Simulation summary

Within DFT (LDA), R8 Sn is found to have a density of states within about 0.4 eV of the Fermi level of 0.263 states/eV per atom.
Within DFT-PBE, SnGe$_{3}$Si$_{2}$N$_{8}$ [Pm] is found to have a lattice constant a of 8.042 Å, a lattice constant b of 3.097 Å and a lattice constant c of 8.140 Å.
a rock-salt ScSb(001) slab [Fm-3m] (14.7 Å film) was studied in PW91, where its density of states within about 0.2 eV of the Fermi level equals 0.178 states/eV per atom.
Within DFT-PBE, LuYSe₂F₂ [R-3m, No. 166] is found to have a lattice constant a of 4.038 Å and a lattice constant c of 26.74 Å.
Within DFT-PBE, an ordered Mg$_{0.6}$Zn$_{0.4}$O(010) slab [Immm] (4.3 Å film) is found to have an ionization potential of 5.2 eV.
A sheet of Ge3H was studied in DFT-PBEsol, where its ionization potential equals 4.5 eV.
a WTiSi$_{4}$(110) slab [F222] (4.1 Å film) was studied in DFT-PBE, where its mean distance to the nearest neighbour equals 2.561 Å, its distance between the film's outermost nuclei equals 2.354 Å and its shortest distance between two atoms equals 2.505 Å.
Within DFT-PBEsol, a tin dopant on a phosphorus site in Ga$_{3}$PAs$_{2}$ [P3m1] (1 in 4) is found to have a lattice constant a of 3.978 Å, a lattice constant c of 9.831 Å, a mean distance from the doped site to its 4 nearest neighbours of 2.571 Å and a change in volume per atom of 3.015 %.
Within MACE-MPA-0 (machine-learned potential), In2GaPAs2 [P3m1] is found to have a lowest optical phonon at the zone centre (negative if imaginary) of 46.99 cm⁻¹.
Within HSE06@PBE, Pb₃SSeTe(112̄0) [P3m1, #156] (d_slab = 6.4 Å) is found to have an electron affinity of 3.9 eV.
A neutral Te vacancy in TaNbSe2Te2 [P-6m2] (24-atom cell, from the pure elements) was studied in DFT-PBEsol (remark: doubtful: it includes the strain energy of another functional's geometry), where its formation energy equals 2.1 eV.
A neutral zinc antisite on the germanium site in ZnGeN$_{2}$ [P3m1] (36-atom cell, from the pure elements) was studied in DFT-PBEsol, where its formation energy equals 0.4 eV.
Within optB88-vdW, a neutral gallium antisite on the antimony site (site 5 of 5) in Ga$_{6}$PSb$_{5}$ [P1] (24-atom cell) is found to have a calculated gap between filled and empty levels of 0.000 eV.
a NiCoFe(100) slab [I4mm] (3.7 Å film) was studied in MEAM (force field), where its surface energy equals 2.2 J/m2.
a SnMnCu$_{2}$(100) slab [Ama2] (6.4 Å film) was studied in DFT-PBE (remark: not the ground state), where its magnetic moment equals 0.9 μB/atom.
Within DFT (LDA), Pd is found to have a Poisson's ratio (Hill average) of 0.392, a longitudinal speed of sound in a polycrystal of 4.943 km/s, a transverse speed of sound in a polycrystal of 2.084 km/s and an elastic Debye temperature of 290.5 K. When it is measured, the Poisson's ratio is 0.39 (296 K, annealed), the longitudinal speed of sound is 4540 m/s (fcc, 293 K), the transverse speed of sound is 1932 m/s (polycrystal, 293 K) and the Debye temperature is 275 K.
Within optB88-vdW, ScLa$_{3}$O$_{6}$ [R3] is found to have a volume of 16 Å³/atom.
a B$_{3}$NP$_{2}$(100) slab [Imm2] (4.5 Å film) was studied in DFT-HSE06, where its calculated band gap equals 0.0 eV.
A phosphorus dopant on a tellurium site in a sheet of PtTe$_{2}$ (12.5% P) was studied in DFT (LDA) (remark: doubtful), where its net spin moment of the cell equals 0.066 μB and its largest spin moment on one atom equals 0.018 μB.
A neutral silicon antisite on the lead site in PbNi$_{4}$CaSi$_{2}$ [P-6m2] (32-atom cell) was studied in DFT-PBE, where its density of states within about 0.4 eV of the Fermi level equals 0.597 states/eV per atom.
an ordered PtSe$_{0.5}$Te$_{1.5}$(010) slab [Cm] (4.0 Å film) was studied in DFT-r2SCAN, where its calculated band gap equals 0.0 eV.
a chalcopyrite SnZnSb$_{2}$(110) slab (8.9 Å film) was studied in DFT-HSE06, where its calculated smallest direct gap equals 1.153 eV. As measured, bulk SnZnSb2 (chalcopyrite, I-42d) has a band gap of 0.4 eV.
a Ta$_{3}$WO$_{8}$(010) slab [Cmmm] (10.6 Å film) was studied in DFT-PBE, where its work function equals 4.3 eV.
an ordered Hf$_{0.5}$Zr$_{0.5}$Se$_{2}$(100) slab [I-4m2] (10.5 Å film) was studied in DFT-HSE06, where its calculated band gap equals 1.2 eV.
Within DFT-PBE, a γ′-Co$_{3}$Ta(111) slab (6.3 Å film) is found to have a work function of 4.9 eV.
A neutral hydrogen interstitial defect in W$_{2}$B [I4/mcm] (24-atom cell) was studied in DFT-PBE, where its density of states within about 0.4 eV of the Fermi level equals 0.517 states/eV per atom.
Within DFT-PBE, PdK$_{2}$H$_{4}$ [I4/mmm] (remark: doubtful: it includes the strain energy of another functional's geometry) is found to have a formation energy of -0.3 eV/atom.
Within DFT-PBE, the (001) surface of Nb [Im-3m] (14.7 Å film) is found to have a density of states within about 0.2 eV of the Fermi level of 1.161 states/eV per atom.
Within DFT-PBE, TiSiO$_{4}$ [I4$_{1}$md] is found to have a lattice constant a of 6.249 Å, a lattice constant c of 5.746 Å, a density of 4.143 g/cm³, a mean distance to the nearest neighbour of 1.803 Å and a shortest distance between two atoms of 1.753 Å.
an Al$_{2}$Ga$_{2}$InAs$_{5}$(010) slab [Cm] (8.2 Å film) was studied in PBE+D3(BJ), where its electron affinity equals 4.0 eV.
an Al$_{2}$AgCo(110) slab [P4/mmm] (4.0 Å film) was studied in DFT (LDA), where its magnetic moment equals 0.0 μB/atom.
Within DFT-PBE, a zirconium dopant on a hafnium site in Ni$_{3}$Hf [P6$_{3}$/mmc] (1 in 6) is found to have a lattice constant a of 5.280 Å, a lattice constant c of 4.298 Å, a mean distance from the doped site to its 12 nearest neighbours of 2.671 Å and a change in volume per atom of 0.331 %.